Calculated properties

Crystal, Space group, Theory, Result
B12ClH12Tl3, R-3m, r2SCAN shifted to the HSE06 gap + spin-orbit coupling, ordinary-ray index of refraction at a wavelength of 589 nm 2.10; refractive index n_c at 589 nm 2.09
Rb3Y3TiSe8, R-3m, r2SCAN+rVV10 shifted to the HSE06 gap, ordinary-ray index of refraction at a wavelength of 589 nm 2.85; refractive index n_c at 589 nm 2.53
GaLiSTe, Cc, r2SCAN shifted to the HSE06 gap, n(589 nm) at 23° from the a axis 2.56; refractive index along the b axis at 589 nm 2.60; principal refractive index at 589 nm (axis inclined 59° to c) 2.66
PbCd(SeO4)2, R-3, r2SCAN shifted to the HSE06 gap, ordinary-ray index of refraction at a wavelength of 589 nm 1.96; refractive index n_c at 589 nm 1.93